amorphous SiOCN network in which 11% of the atoms are hydrogen (simulation cell Si40O40N18C10H14), one HCl molecule, saddle-point configuration, bottleneck ring of one model cell (10 Si, 3 C, 2 N, 5 O), center-to-nearest-atom distance 2.26 Å in the undisturbed glass, minimum contact distance 1.34 Å (H···O) / r2SCAN+rVV10 (remark: the glass is a bond-switching model; for the intact gas, which may also react with the glass) / harmonic wavenumber ν̃ of the highest-frequency guest mode in a rigid glass matrix 2010 1/cm / rigid-host harmonic frequency ω of guest mode 2 (in descending order of frequency) 850 1/cm / 3rd highest harmonic normal-mode frequency of the gas species with the glass network fixed 570 1/cm / 4th highest harmonic eigenfrequency of the guest with the glass immobilised 320 1/cm / 5th highest harmonic eigenfrequency of the guest with the glass immobilised 190 1/cm
amorphous Ta2O5 with 4.7 OH/nm², reaction Ru(tmm)(CO)3 → Ru(tmm)(CO)2* + CO (Ru(tmm)(CO)3 = tricarbonyl(trimethylenemethane)ruthenium) at a full inhibitor layer of ethanol (bound by EtOH + OH* → C2H5O* + H2O; 4.7 per nm²), at a gas pressure of 10 Pa, in a 1.27 nm² simulation cell / transition-state theory on rev-vdW-DF2//r2SCAN+rVV10 (remark: not checked against measurements; a surface atom is drawn up, over an unknown barrier; from a constrained structure, not a true saddle; one patch of a glass that a learned potential made; the final products' energy is unknown; the slab has a lower form; with estimated vibrations) / log10 of the site-normalised net rate (s⁻¹) at 150 °C, parallel reactions not considered -39.7 / log10 of the site-normalised net rate (s⁻¹) at 250 °C, parallel reactions not considered -32.3 / log10 of the site-normalised net rate (s⁻¹) at 350 °C, parallel reactions not considered -27.2
SiN(C(CH3)(NCH3))(CH3) on Si-terminated NiSi2(111) / optB88-vdW//rev-vdW-DF2 (remark: the same calculation in rev-vdW-DF2 missed its lab check) / ΔE_form (ref. CH4(g), NH3(g), SiH4(g), H2(g)) 3.20 eV
gas-phase reaction Co(CH2CHCH2)(CO)3 → Co(CO)3 + CH2CHCH2 / a collision-limit estimate on ωB97M(2)//PBE0-D3(BJ) with Lindemann falloff (remark: not checked against measurements; far from the other functionals) / upper bound on the rate constant as log10(k/s⁻¹), 300 °C, 100 Pa N2 -14.8
α-cristobalite SiO2(101) surface with 4.9 single silanol groups per nm², O atom (in a molecule with no bond to the surface; bonded to C; accepting 2 H bonds from O) of intact adsorbed CF3COOH, adsorbate coverage of 0.61 per nm² / r2SCAN ΔSCF on r2SCAN+rVV10 geometries (remark: its lab check passed, but had no case like this) / O 1s binding energy (referenced to the vacuum level of the adsorbate-free surface, calibrated to one measured line) 538.90 eV / ΔEB(O 1s) relative to the substrate line 0.93 eV / O 1s initial-state shift vs. the substrate line 0.78 eV / final-state contribution to the O 1s core-level shift relative to the substrate peak 0.15 eV
atomic I adsorbed on Si-terminated hexagonal MoSi2(10-11) / optB88-vdW//rev-vdW-DF2 (remark: the same calculation in rev-vdW-DF2 missed its lab check; the surface itself rearranges) / surface binding energy of the adsorbate, Eb (negative if bound) -2.66 eV / formation energy with HI(g) and H2(g) as reference states -1.58 eV
8-cation-layer unsupported (100) slab of polar Pmn2_1 HfO2, indices defined for lattice constants 3.4, 5.1, 3.8 Å, nothing adsorbed / HSE06 on r2SCAN+rVV10 geometries (remark: not checked against measurements; the k-mesh can miss a band edge) / electron affinity (EA) based on the bulk conduction band edge, averaged over the top and bottom surfaces 0.98 eV
the gas-phase dissociative ionization e⁻ + InCl2(NH2) → InCl(NH2) + Cl⁺ + 2 e⁻ / r2SCAN-D4//ωB97X-D3(BJ) (remark: not checked against measurements) / thermochemical threshold at 0 K 16.79 eV
Ga dangling-bond centre with two As and one O neighbours near the interface of Al2O3 and cation-terminated In0.5Ga0.5As(001), 0.5 Å into the In0.5Ga0.5As from interface 1, the upper cation-terminated (001) face of In0.5Ga0.5As against Al2O3, total charge 0, reaction: Ga• + H2 → Ga-H + H / r2SCAN+rVV10 (remark: one path at one site in one model; the released atom ends up bonded, not free; not checked against measurements) / ETS − EIS 0.89 eV
amorphous InGaZnO4, In atom (bonded to 5 O; 3.40 Å from the defect) at an O vacancy (charge 0; the missing O was bonded to 1 In, 1 Ga and 1 Zn; nearest metals Ga at 1.7 Å, Zn at 1.8 Å, In at 2.4 Å, Zn at 3.2 Å and In at 3.4 Å) / r²SCAN (remark: not checked against measurements; a learned potential made the glass; with the core hole its sign may differ) / In 1s binding energy shift in the initial-state approximation, relative to the In mean in the pristine film 0.00 eV / initial-state chemical shift of the In 1s XPS binding energy from the same atom's defect-free value 0.10 eV
atomic Cl adsorbed on bare IrO2(110), coverage 0.83 per nm² / r2SCAN+rVV10 (remark: this method missed its lab check; the thin slab distorts) / adsorption energy, negative when adsorption is favourable -3.48 eV / adsorption energy using one-half the total energy of free Cl2 as the zero -2.17 eV
gas-phase dissociative electron attachment e⁻ + InMeF(dmp) → InMe(dmp) + F⁻, dmp: 3-dimethylaminopropyl / r2SCAN-D4//ωB97X-D3(BJ) (remark: not checked against measurements) / thermochemical threshold at 0 K 2.12 eV
(0001) GaN capped with Al2O3, O atom (bonded to 1 H at 0.97 Å and 2 Al at 1.85 to 2.05 Å; bonded to the added H; 3.9 Å into the amorphous Al2O3 from the interface at the N face (000-1) of GaN) at interstitial H (charge +1; 3.5 Å into the amorphous Al2O3 from the interface at the N face (000-1) of GaN) in a stack / r2SCAN ΔSCF on HSE06 geometries (remark: atoms' shifts narrowly missed their lab check; one small model of the interface; the glass has partly ordered; includes a wider rearrangement of the stack) / O 1s chemical shift from the average binding energy in the bulk-like region of the amorphous Al2O3 in the absence of the defect 1.31 eV
AbA BcB-stacked WS2 bilayer at 0° twist, biaxial strain of +2%, stacking sequence read from the bottom up, capital letters denote anions / DFT-LDA (remark: not checked against measurements) / interlayer spacing d (between the facing atomic planes) 2.903 Å / dipole potential step (upper vacuum relative to lower vacuum) -89.8 mV / in-plane rigid-layer mode frequency 20.1 1/cm / out-of-plane rigid-layer mode frequency 30.4 1/cm / energy separation of the two uppermost valence bands at the K point 102 meV / site-averaged interlayer electrostatic potential difference φ_upper − φ_lower -88.8 mV
gaseous GeMe3I / PBE0-D3(BJ) / distance from the central Ge to the ligand C atom 1.941 Å / distance from the central Ge to the ligand I atom 2.548 Å / IAO partial charge of the central Ge atom 0.91 e / central-atom Ge charge from Bader charge analysis 1.51 e
Cu2O(100) representing native copper oxide (bridging OH density 5.6 nm⁻²) versus methyl-functionalized a-SiO2 representing SiOCH (Si-CH3 density 2.8 nm⁻², OH density 1.4 nm⁻²), initial uptake of tricarbonyl(trimethylenemethane)ruthenium after the inhibitor bis(dimethylamino)dimethylsilane (100 Pa; a full layer wherever it stays), precursor pressure at the surface 10 Pa / transition-state theory on optB88-vdW//r2SCAN+rVV10 (no better than guessing on published processes) (remark: r2SCAN+rVV10 missed its lab check on sticking probabilities; first steps on ideal surfaces, not a film's selectivity; one patch of a glass that a learned potential made; the limits are for a further step that takes 1 s or no time; the slab may have a lower form; this approach missed its lab check on selectivity; uptake on SiOCH may be too high; uptake on oxidised Cu is rough) / lower bound on log₁₀(r_Cu,ox/r_SiOCH) for oxidized Cu at 150 °C -1.6 / lower bound on log₁₀(r_Cu,ox/r_SiOCH) for oxidized Cu at 250 °C -1.4 / lower bound on log₁₀(r_Cu,ox/r_SiOCH) for oxidized Cu at 350 °C -1.3 / upper end of the estimated range of log10 of the oxidized Cu to SiOCH uptake rate ratio at 150 °C 5.5 / upper end of the estimated range of log10 of the oxidized Cu to SiOCH uptake rate ratio at 250 °C 4.4 / upper end of the estimated range of log10 of the oxidized Cu to SiOCH uptake rate ratio at 350 °C 3.7
sodium- and yttrium-codoped wurtzite ZnO, with 4.17% and 4.17% of cation sites occupied, respectively, relaxed lattice parameters and positions (zero stress), one Zn44Na2Y2O48 SQS, no configurational averaging / GGA-PBEsol (remark: not checked against measurements) / longitudinal bulk acoustic wave velocity along the c axis, open circuit 6.05 km/s
bare tungsten(110), reaction HfI4 → HfI3* + I* at a full inhibitor layer of ethanol (bound by EtOH → C2H5O* + ½ H2; 6.7 per nm²), less one molecule per cell,, surface cell area 1.48 nm² / r2SCAN+rVV10 (remark: not checked against measurements; a lower path may exist; from a constrained structure, not a true saddle; the inhibitors move aside, over an unknown barrier; the reference layer relaxed to a lower form; the top may be a constrained point on the way into the layer) / transition-state level, with the zero of energy at the separated reactants -0.52 eV / change in transition-state energy due to the inhibitor (inhibited − uninhibited, most favorable site on each) 4.68 eV
a single Ru adatom on Ta(110) with Ru in a quarter of its top layer / transition-state theory on RPBE with r2SCAN+rVV10's prefactor (remark: not checked against measurements; the added element's arrangement is assumed) / hopping rate per path in the easiest direction at 25 °C 0.44 s⁻¹ / hopping rate per path in the easiest direction at 100 °C 150 s⁻¹ / hopping rate per path in the easiest direction at 250 °C 120000 s⁻¹ / hopping rate per path in the easiest direction at 400 °C 4.6e+06 s⁻¹
orthorhombic palladium monosilicide in Pnma, randomly located silicon vacancy defects (V_Si), 12% of Si sites, equivalent to 6.2 per 100 total lattice sites / LDA on PBEsol geometries (remark: a cell changed shape, which a film might not allow) / g(EF), electronic density of states per atom at the Fermi level 0.27 states/(eV atom)
single gas-phase pair of neutral Li and S atoms, zero of energy at infinitely separated atoms, lowest electronic state obtained / scalar-relativistic ωB97M-V (remark: not checked against measurements) / interaction energy ΔE_int at 0.6 Å 92.05 eV / interaction energy ΔE_int at 0.7 Å 55.79 eV / interaction energy ΔE_int at 0.8 Å 36.02 eV / interaction energy ΔE_int at 0.9 Å 24.49 eV / interaction energy ΔE_int at 1 Å 16.86 eV / interaction energy ΔE_int at 1.1 Å 11.19 eV
V_O near the a-HfO2/a-InGaZn4O7 interface, 6.7 Å into the amorphous InGaZn4O7 from interface 1, total charge +2, reaction: H in the O vacancy + H on a nearby anion → the vacancy + H2 / HISS (remark: one path at one site in one model; not checked against measurements) / Ea,rev 0.50 eV
one Ti atom on defect-free freestanding single-layer GaS / rev-vdW-DF2 on r2SCAN+rVV10 geometries (remark: not checked against measurements; a trap on the path costs more to leave; the highest hop lies on one face, not in the crossing; this method shows no barrier at that structure) / permeation barrier across the sheet, referenced to the landing site -0.01 eV
β-Si3N4(0001) with 6.0 NH2/nm² and 6.0 NH/nm², band of the N-C stretch of CH3 bonded to N (the 3rd highest in wavenumber of 3 such; 2 modes per cell) at the reacting site after the step N-H* + Hf(NEtMe)4 → N-Hf(NEtMe)3* + HNEtMe, 1.5 nm² surface cell / r2SCAN+rVV10 (remark: not checked against measurements; the product may have lower forms) / infrared band strength per cell for out-of-plane polarisation 2.7 km/mol
hexagonal SrZn5 in P6/mmm, cell and coordinates from the r²SCAN meta-GGA / LAK + Boltzmann transport with a constant mean free path (remark: not checked against measurements) / transverse orbital magnetoresistance Δρ/ρ at Bλ = 100 T nm (averaged over three axes) 2.6 % / transverse orbital magnetoresistance Δρ/ρ at Bλ = 1000 T nm (averaged over three axes) 58 % / longitudinal orbital MR (three-axis average, field × mean free path = 100 T nm) 1.0 % / longitudinal orbital MR (three-axis average, field × mean free path = 1000 T nm) 17 %
corundum-type gallium(III) oxide, point defect Cr_{i} / DD-RSH-CAM (remark: a lower state may be missing; this method missed its lab check on levels) / zero-phonon line energy E_ZPL for capture of a hole by the defect with charge +2 5.02 eV / relaxation energy E_rel (hole capture, initial charge +2) 1.42 eV / average vibrational quantum for hole capture by a center of charge +2 67 meV / HR factor S, lower limit (h⁺ capture, charge state +2) 21.1 / classical barrier for nonradiative hole capture in charge state +2 2.29 eV / peak emission energy Eem for hole capture at charge +2 (if radiative) 3.60 eV
4H-silicon carbide in P63mc, point defect W_{i}, total spin moment of 1 μB in the +1 charge state and 0 μB in the 0 charge state / r²SCAN (remark: this method missed its lab check) / (+/0) CTL above the VBM 1.57 eV / donor ionization energy (+/0) 1.04 eV
hexagonal La2O3 in P-3m1, Zr on La's site / r²SCAN / nearest-neighbor Zr-O distance (charge state +1) 2.05 Å / Zr dopant offset from the lattice site at q = +1 0.24 Å / nearest-neighbor Zr-O distance (charge state -1) 2.06 Å / Zr dopant offset from the lattice site at q = -1 0.49 Å
Si0.5Ge0.5(001)-(2×1) at the Si in-plane lattice parameter (ε = −2.0%), otherwise clean, reaction SiH2* → SiH* + H* (decomposition of an adsorbed fragment; the group's H moves to a surface Si atom that is two bonds from its site) bridging the two atoms of one dimer (Si and Si), 2.36 nm² supercell / HSE06-D3(BJ)//r2SCAN+rVV10 (remark: not checked against measurements; one random arrangement of the alloy) / reaction energy (ΔE_rxn) 0.23 eV
CH3CHCH on the Sc/Si-terminated ScSi(010) surface (c < a < b setting) / rev-vdW-DF2 (remark: the program warned about an electronic state) / net charge of the adsorbed species by Bader analysis -0.75 e / ΔΦ upon adsorption (1 adsorbate per 1.16 nm²) 0.10 eV / ω_max of the adsorbate (harmonic) 3008 1/cm
a 6-atom Sn cluster on Ti(0001), unreacted with the surface / r2SCAN+rVV10 (remark: this method missed its lab check; the slab's magnetism may be an artefact) / energy of the heaped or upright form less the flat-lying form 0.54 eV
Al(Hf) substitutional point defect at the 180° domain wall with (010) wall plane in FE orthorhombic Pca2_1 HfO2, with the tetragonal pattern reversed and the polar layers in register, which is locally Pbca, charge -1, defect at (0, 0, 0) of the non-polar parent's cell, one defect per 53 Å² of wall, wall moving with oxygen staying in its cation tetrahedron / PBEsol on r2SCAN+rVV10 geometries (remark: not checked against measurements; uncorrected for its images' field, which can attract the wall) / activation energy for the domain wall to step through the defect (easier direction) 1.630 eV / activation energy for the domain wall to step through the defect (harder direction) 1.823 eV / overall migration barrier of the domain wall past the defect in the easier direction 1.947 eV / overall DW propagation barrier across the defect site (harder direction) 1.947 eV